DFT results

## cubic PtAl (P2_13), freestanding (100) thin film (t = 1.22 nm), 10 atomic layers, both surfaces ending in Al/Pt, truncated 0.92 Å above the next Al/Pt layer, ordered top-side F adsorbate layer, 4.2 × 10¹⁴ atoms/cm²
DFT-r2SCAN results
F height above the topmost atom of the film: 1.58 angstrom
closest contact distance from adsorbed fluorine to any aluminum atom: 1.67 angstrom